Computed values

| crystal | case | functional | remark | detachment energy of chlorine as a free atom, with the charge state staying at 0 [eV] | Cl binding energy with respect to the isolated atom, Fermi energy at the centre of the Ge band gap (positive if binding is favourable) [eV] |
|---|---|---|---|---|---|
| a Ge dangling bond (backed by three O) with added Cl near the interface of GeO2 on Ge(001) | 3.6 Å into the amorphous GeO2 from interface 2 | HISS | one site in one model; a nearby site is lower; a lower state of another sort isn't counted; the site was built around H, so may be tight; a lower structure may be missing; not checked against measurements | 3.54 | 3.54 |